Cs2NaAlCl6 (Fm-3m, No. 225) by PBE => mean atomic volume 28.4 A^3/atom
PbZn4SeTe4 (R3m, No. 160) by LDA (remark: doubtful: the gap is so narrow that the bands may be inverted) => directional harmonic mean hole mass ⟨1/mh*⟩⁻¹ 0.313 m_0
BiSb3SeTe5 (Imm2, No. 44), -0.75% equibiaxial strain in (001) by PBEsol => a-axis length 4.334 angstrom, cell length b 6.200 angstrom, c lattice constant 22.32 angstrom, theoretical density 7.152 g cm⁻³, mean NN distance 3.055 angstrom, minimum distance from Bi to its nearest neighbors 3.100 angstrom
Ga5AlP6 (P3m1, No. 156) by PBE (remark: without LO-TO splitting) => highest phonon wavenumber at q = 0 (without LO–TO splitting) 441 1/cm
Ge7Si (Pmm2, No. 25), -3% equibiaxial strain in (100) by PBEsol => a-axis length 4.073 angstrom, cell length b 7.757 angstrom, c lattice constant 5.474 angstrom, theoretical density 5.151 g cm⁻³, mean NN distance 2.391 angstrom, minimum distance from Si to its nearest neighbors 2.363 angstrom
Ge2SbS2I3 (Cmcm) by HSE06@PBE => computed energy gap 1.37 eV
PbB2CGe (Ima2, No. 46), under an applied pressure of 6 GPa by PBEsol => longest Ge–neighbour distance in the first coordination sphere 2.172 angstrom, volume change -7.659 %
GaAl3N4 (P-43m, No. 215) by PBE => electron effective mass 0.36 m_0
TiVP2 (Imm2), +0.8% biaxial strain in the (010) plane by PBE => mean atomic volume 14.6 A^3/atom
PdS (P63mc) by PBE => formation energy from the elements -0.09 eV per atom; vs experiment: PdS (P42/m): formation enthalpy -75 kJ/mol
InAlSe3 (P63/mmc, No. 194), with the lattice vectors of InAlS3 by PBE => elastic constant C33 219.9 GPa, elastic constant C44 40.73 GPa
Sn2GeSiO8 (P2/m, No. 10) by rigid-ion Morse (force field) => compression modulus 253 GPa
BiIn3O6 (R3, No. 146), -1.2% equibiaxial strain in (11-20) by MACE-MPA-0 (machine-learned potential) => strain energy per atom 2.333 meV/atom, average in-plane stress (tensile positive) -2.231 GPa
WSe3 (P4/ncc), -1.5% biaxial strain in the (001) plane by PBE+D3(BJ) => directional harmonic mean hole mass ⟨1/mh*⟩⁻¹ 0.625 m_0, strain energy per atom 5.412 meV/atom, average in-plane stress (tensile positive) -2.059 GPa
TiNb3Mo2C3 (P3m1) by revTPSS => electronic density of states near the Fermi level (within about 0.2 eV) 0.524 states/eV per atom
CdAlInTe4 (I-4, No. 82), under an applied pressure of 1 GPa by HSE06@PBE => computed energy gap 1.75 eV